DFT results

AlBNP [P3m1], -0.75% biaxial strain in the (0001) plane by r2SCAN meta-GGA → perpendicular strain ε⊥ along the (0001) normal 0.210 %
Al2WO6 [P-31m], -2.4% biaxial strain in the (0001) plane by r2SCAN meta-GGA → perpendicular strain ε⊥ along the (0001) normal 1.851 %
ordered TiPdGe0.5Si0.5 [R3m], +2.4% biaxial strain in the (0001) plane by r2SCAN meta-GGA → perpendicular strain ε⊥ along the (0001) normal -1.681 %
VS2 [R-3m], -0.8% biaxial strain in the (0001) plane by r2SCAN+D3(BJ) → perpendicular strain ε⊥ along the (0001) normal 1.152 %
Sc2InAl2N5 [R-3m], -3.6% biaxial strain in the (0001) plane by r2SCAN meta-GGA → perpendicular strain ε⊥ along the (0001) normal 1.348 %
ScGaAlN3 [P3m1], +1.5% biaxial strain in the (0001) plane by r2SCAN meta-GGA → perpendicular strain ε⊥ along the (0001) normal -0.511 %
Ir3Au [R-3m], +2% biaxial strain in the (0001) plane by r2SCAN meta-GGA → perpendicular strain ε⊥ along the (0001) normal -1.456 %
In6WO12 [R-3], -1.5% biaxial strain in the (0001) plane by r2SCAN meta-GGA → perpendicular strain ε⊥ along the (0001) normal 1.377 %